HSE06-D3(BJ)//r2SCAN+rVV10 gives the etch step (*Si)Ge(OH)3 + HF(g) + H2O(g) → *SiH + GeF(OH)3(g) + H2O(g) (HF breaking the last Ge-Si back bond, with H2O as the proton's relay) on Si(111) with every top Si atom bearing a single H (1.15 nm² slab cell) (remark: r2SCAN+rVV10 missed its lab check on barriers) an activation energy from the adsorbed state of 2.57 eV, a TS energy relative to separated reactants of 1.46 eV and an activation energy of the reverse reaction, measured from the adsorbed products of 2.07 eV.

RPBE//r2SCAN+rVV10 predicts that the reaction H2O(g) → OH* + H* (dissociative adsorption) at the two atoms of one dimer (bare Ge and bare Ge) on otherwise H-terminated Si(001)-(2×1) (in-plane supercell area 2.36 nm²) (remark: r2SCAN+rVV10 missed its lab check on barriers) has an activation energy from the adsorbed state of 0.80 eV, a transition state energy with respect to the isolated reactants of 0.56 eV and a reverse barrier of 1.47 eV.

optB88-vdW//r2SCAN+rVV10 predicts that the reaction Si-H* + Ru(tmm)(CO)3 → Si-Ru(CO)3(tmm·H)* (Ru(tmm)(CO)3 = tricarbonyl(trimethylenemethane)ruthenium) on α-cristobalite SiO2(101) with 4.9 Si-H per nm² (1.63 nm² cell) (remark: r2SCAN+rVV10 missed its lab check on barriers) has an activation barrier from the adsorbed state of 2.57 eV and a TS energy relative to separated reactants of 2.02 eV.

RPBE//r2SCAN+rVV10 gives the reaction N-Hf(C5H5)(NMe2)2* + NH3 + NH3 → N-Hf(C5H5)(NH2)(NMe2)* + HNMe2 + NH3 (co-reactant's ligand exchange; following N-H* + HfCp(NMe2)3 → N-Hf(C5H5)(NMe2)2* + HNMe2; the grafted Hf is bonded to one NH of the surface) on NH2/NH-terminated β-Si3N4(0001) (6.0 NH2 nm⁻², 6.0 NH nm⁻²) (in-plane supercell area 1.50 nm²) (remark: r2SCAN+rVV10 missed its lab check on barriers) an activation energy from the adsorbed state of 1.24 eV, a transition state energy with respect to the isolated reactants of 1.18 eV and a reverse reaction barrier relative to the adsorbed product state of 0.59 eV.

optB88-vdW//r2SCAN+rVV10 predicts that the reaction O-H* + WF6 → O-WF5* + HF on TiN(111), with a full layer of O in the places of the next N, and H on one O in three (0.93 nm² cell) (remark: r2SCAN+rVV10 missed its lab check on barriers; crowded by its periodic images; the adsorbed molecule is an ion) has an activation barrier from the adsorbed state of 0.75 eV.

HSE06-D3(BJ)//r2SCAN+rVV10 predicts that the reaction O-H* + SiCl4 → O-SiCl3* + HCl (first ligand exchange) on hydroxylated alpha-Al2O3 (0001) surface with 15.3 bridging OH groups per square nanometre (in-plane supercell area 1.37 nm²) (remark: r2SCAN+rVV10 missed its lab check on barriers) has an activation energy from the adsorbed state of 0.77 eV, a transition state energy with respect to the isolated reactants of 0.20 eV and a ΔE‡_overall, largest rise from any state to a subsequent one, desorption step included of 0.77 eV.